First-principles data

* tetragonal Bi₂O₂Se (I4/mmm): WC theoretical band gap 0.44 eV
* hexagonal TiAs (112̄0) (P6₃/mmc), thickness t = 3.6 Å: r2SCAN (remark: doubtful: it includes the strain energy of another functional's geometry) surface energy γ 0.99 J m⁻²